- tetragonal Ta5AlSi2 (space group I4/mcm): DFT-HSE06 enthalpy of formation -0.66 eV per atom
- orthorhombic BaCaSn (space group Pnma): r²SCAN+SOC (remark: doubtful: it includes the strain energy of another functional's geometry) enthalpy of formation -0.83 eV per atom
- tetragonal Au5Ag4Zn4 (space group I4/m): SG4 (remark: doubtful: it includes the strain energy of another functional's geometry) enthalpy of formation -0.13 eV per atom
- monoclinic Ir2BiAsS2 (space group P21): PET-OMAD-S (machine-learned potential) enthalpy of formation -0.42 eV per atom